DFT results

Calculations on COOH on the Ru(0001) surface at a p-cymene precoverage of 0.6 molecules nm⁻² (1.59 nm² cell, cymene: p-cymene) with optB88-vdW//rev-vdW-DF2 (remark: the same calculation in rev-vdW-DF2 missed its lab check on clean surfaces; the clean surface's cell may differ in width) yield an adsorption energy penalty vs. the clean surface (positive = weaker binding) of -0.14 eV.